Formula, Space group, System, Theory, Remark, E_form [eV per atom]
GaAl4N5, I-4, -, HSE, -, -1.30
Ti6VRh5, No. 65, -, GGA-PBEsol, -, -0.69
Cu3NiTe2Se2, No. 35, -, TM, -, -0.04
Ti2NbSb, No. 123, -, TM, doubtful: it includes the strain energy of another functional's geometry, -0.45
In2Al3Sb5, No. 119, -, LDA, doubtful: it includes the strain energy of another functional's geometry, -0.11
InGeS3, No. 162, "two-dimensional (2D) nanosheet, 1 layer thick", r²SCAN+D3(BJ)-ATM, -, -0.59
Ti2Pd2In, No. 127, -, r²SCAN+SOC, -, -0.55
Ga2GeO5, No. 58, -, r²SCAN+rVV10, -, -2.02
Zr6ON3, No. 146, -, BLYP, doubtful: it includes the strain energy of another functional's geometry, -1.73
Zr6AlGaSe2, No. 38, -, GGA-PBEsol, -, -0.74
Nb2TaMo5W, Cm, -, r²SCAN, -, -0.10
Sc6CuTe2, No. 189, -, MACE-MPA-0 (machine-learned potential), -, -0.62
AgInBi, No. 71, -, LDA, -, 0.04
ZnCd2In3P3Se3, Cm, -, LDA, doubtful: it includes the strain energy of another functional's geometry, -0.39
MgZnCdS2Se, No. 9, -, PET-MAD-S 1.6 (machine-learned potential), -, -1.13
Ag4Cu5, P-1, -, r²SCAN, -, 0.11
Ti3V2C5, C2/m, -, r²SCAN+SOC, -, -0.86
Sn4Hg2Se2STe3, No. 6, -, r²SCAN, -, -0.27
La2Pd2Cu, No. 71, -, HSE, doubtful: it includes the strain energy of another functional's geometry, -0.71
Ga4AlIn5P4Sb6, Cm, -, r²SCAN, -, -0.28
Yb3GdCu8, No. 115, -, GGA-PBEsol, -, -0.23
Ti3Se, I-4, -, r²SCAN+SOC, -, -0.72
Cs2AcBiTe4, No. 10, -, r²SCAN, -, -1.25
CsAuSe2S, No. 15, -, r²SCAN, -, -0.57